1. yttrium orthoscandate in R-3: hybrid DFT (HSE06) computed maximum gap around the Fermi energy 6.213 eV, computed occupied-unoccupied gap 6.213 eV [measured: YScO3 (amorphous): band gap 6.0 eV (film)]
2. Fr2AgAuCl6 in I4/mmm: PET-MAD-S 1.6 (machine-learned potential) lowest optical-branch frequency at the BZ center (negative for an imaginary mode) 47.04 cm^-1
3. InAlGa2As2P2 in Pm: GFN1-xTB (tight binding) volume 23.2 Å3/atom
4. Pd6Zn2B, (111) film, about 9 Å thick (on the ordered crystal's own axes): HSE12s computed electronic band gap 0.00 eV
5. Mg2TaN3 in C2/m, Mo substituting for Ta, 1 in 6: optB86b-vdW (remark: doubtful: the moment doesn't fit the electron count, so bands are partly filled on this k-mesh) net magnetic moment of the simulation cell (spin only) 0.619 μ_B, largest atomic spin magnetic moment 0.379 μ_B
6. Hf2Nb2VC5 in R3m, Mo substituting for V, 1 in 4: hybrid DFT (HSE06) ΔE_sub 0.72 eV
7. Ti2TaSi6 in C222: r2SCAN-L density of states within about 0.2 eV of the Fermi energy 0.295 states/eV per atom
8. Ti3Cu in Pm-3m: DFT (r2SCAN) cell length a 3.963 angstrom
9. Hf3Cu2Zn3 in P-62m, Fe(Cu) center, site fraction 1/6: hybrid DFT (HSE06) density of states within about 0.4 eV of the Fermi energy 0.550 states/eV per atom
10. BeZn3Se3S in R3m: OFR2 electron effective mass m* 0.17 mₑ
11. Ra2TeF2 in I4/mmm, (101) face, thickness t = 8.5 Å: DFT (r2SCAN) VBM depth below vacuum 2.58 eV
12. In3Sn3Se8 in R-3m, He(i) (q = 0) center, relative to the pure elements, supercell of 28 atoms: OFR2 (remark: doubtful: it includes the strain energy of another functional's geometry) formation enthalpy 0.20 eV
13. LaCoGeN in P4/nmm, (100) face, thickness t = 3.8 Å: MACE-MPA-0 (machine-learned potential) surface energy 1.13 J/m²
14. La2YNi in P4mm, (110) surface, 7.4 Å film: r2SCAN+rVV10 surface energy 1.00 J/m²
15. Ca8PtIn2 in C2/m, (001) face, thickness t = 13.5 Å: DFT (r2SCAN) E_vac − E_F 2.93 eV
16. Ti2Ir2Co2GaAl in P-4m2, Co(Ti) (q = 0) center (site 2 of 2), calculated in a cell of 32 atoms: DFT (PBEsol) density of states within about 0.4 eV of the Fermi energy 0.552 states/eV per atom, spin polarization P close to the Fermi level 18.51 %, net magnetic moment of the simulation cell (spin only) 9.007 μ_B, largest atomic spin magnetic moment 1.184 μ_B